First-principles data

| Crystal | Symmetry | Case | Theory | Remark | Result |
|---|---|---|---|---|---|
| CoPd2TiSi4 | Pm | - | OFR2 | - | electronic DOS in a window of about ±0.2 eV centered on the Fermi energy 0.432 states/eV per atom |
| A15 Nb3Si | Pm-3n | -1.5% biaxial strain in the (001) plane | r2SCAN meta-GGA | - | electronic DOS in a window of about ±0.2 eV centered on the Fermi energy 1.092 states/eV per atom; ⟨σ∥⟩ (tension positive) -4.878 GPa |
| Ni4PtFe | C2/m | +1.8% shear strain between [001] and [010] | BEEF-vdW | - | electronic DOS in a window of about ±0.2 eV centered on the Fermi energy 0.810 states/eV per atom; spin polarisation near the Fermi level -60.46 %; maximum local spin moment 2.852 μ_B |
| Cu4NiSr | P-6m2 | on the lattice of SrPdCu4 | vdW-DF-cx | - | electronic DOS in a window of about ±0.2 eV centered on the Fermi energy 0.348 states/eV per atom |
| Ga2Ag7 | P-3m1 | +2% uniaxial strain along [0001] | r2SCAN meta-GGA | - | electronic DOS in a window of about ±0.2 eV centered on the Fermi energy 0.258 states/eV per atom; uniaxial stress (tension positive) 1.780 GPa |
| Ga3Al2N3Sb2 | Cm | - | TPSS | - | electronic DOS in a window of about ±0.2 eV centered on the Fermi energy 0.103 states/eV per atom |
| ZnAg4Hf | F-43m | - | SOGGA | - | electronic DOS in a window of about ±0.2 eV centered on the Fermi energy 0.272 states/eV per atom |
| TlLi3 | Fm-3m | - | TM | - | electronic DOS in a window of about ±0.2 eV centered on the Fermi energy 0.374 states/eV per atom; mean Fermi speed 8.819 10⁵ m/s |
| Ti4PbZnN2 | P-6m2 | -0.8% biaxial strain in the (0001) plane | HSE06 hybrid DFT | - | electronic DOS in a window of about ±0.2 eV centered on the Fermi energy 0.436 states/eV per atom; elastic strain energy 1.233 meV atom⁻¹; ⟨σ∥⟩ (tension positive) -1.756 GPa |
| BiIrTi6 | Pm-3 | - | vdW-DF-C09 | - | electronic DOS in a window of about ±0.2 eV centered on the Fermi energy 1.137 states/eV per atom |
| CuCoNiW | F-43m | - | PBEsol+SOC | doubtful | electronic DOS in a window of about ±0.2 eV centered on the Fermi energy 1.052 states/eV per atom; maximum local spin moment 0.377 μ_B |
| tungsten diarsenide | C2/m | +2.4% biaxial strain in the (100) plane | HSE06 hybrid DFT | - | electronic DOS in a window of about ±0.2 eV centered on the Fermi energy 0.231 states/eV per atom |